Simulation summary

HSE gives Zn5In2Te8 [I-4m2, tetragonal] a calculated E_g (direct) of 1.48 eV.

HSE predicts that LuTa7O19 [P-6c2, hexagonal] has a calculated E_g (direct) of 4.87 eV.

HSE gives Cu2ZnSiTe2Se2 [C2] a calculated E_g (direct) of 1.39 eV, a calculated density of 5.46 g/cm³ and a decomposition energy ΔE_d (compound minus competing phases) of 16 meV atom⁻¹.

HSE predicts that half-Heusler ZrCoSb has a calculated E_g (direct) of 2.53 eV.